First-principles data

V3WCN2 (Imm2); GFN1-xTB (tight binding); V/N 8.9 Å3/atom
Cu2SrCaMg2Si2N6 (C2); HSE06; V/N 12.2 Å3/atom